Task: estimate the HSE06 + spin-orbit coupling result for electrons as charge carriers in ordered In₀.₂₅Al₀.₇₅P (P4̄3m).
Answer: S (900 K, doping 1e+18 cm⁻³) -645 μV K⁻¹, S (900 K, doping 1e+19 cm⁻³) -448 μV K⁻¹, S (900 K, doping 1e+20 cm⁻³) -255 μV K⁻¹ and S (900 K, doping 1e+21 cm⁻³) -103 μV K⁻¹

Q: What does HSE06 + spin-orbit coupling give for hole carriers in delafossite AgInO₂ (R3̄m)?
A: The S (900 K, doping 1e+18 cm⁻³) is 821 μV K⁻¹, the S (900 K, doping 1e+19 cm⁻³) is 623 μV K⁻¹, the S (900 K, doping 1e+20 cm⁻³) is 425 μV K⁻¹ and the S (900 K, doping 1e+21 cm⁻³) is 225 μV K⁻¹.